DFT results

Compound  Method  Remark  Intrinsic activation energy of the surface step, from the adsorbed reactant [eV]
the reaction CHCCHC* → 2 CHC* on Ru(10-11)  optB88-vdW//rev-vdW-DF2  the same calculation in rev-vdW-DF2 missed its lab check  0.94
breakdown of CH2C already adsorbed on molybdenum (111) into CH2* and adsorbed C  rev-vdW-DF2  this method missed its lab check  0.86